Crystal & System & Functional & Remark & Result \\
\hline
gaseous VH2 & name: vanadium dihydride & ωB97M-V//ωB97X-D3(BJ) & spin-contaminated & V 3d share of the orbital emptied by vertical ionization 98 %; root-mean-square radius of the orbital emptied by vertical ionization 0.9 Å \\
gaseous VCl & name: vanadium monochloride & ωB97M-V//ωB97X-D3(BJ) & not a one-electron transition, so may not be a spectrum's first strong band & V 3d share of the orbital emptied by vertical ionization 86 %; Cl 3p share of the orbital emptied by vertical ionization 11 %; root-mean-square radius of the orbital emptied by vertical ionization 1.2 Å \\